DFT results

We ran RPBE on monoclinic Co1 Ge2 Ni2 Pd1 Si2 (No. 6) (remark: doubtful: it includes the strain energy of another functional's geometry) and found that its energy of mixing from CoNi3Ge2Si2 and CoPd3Ge2Si2 in the Pm structure is 13.19 meV/atom.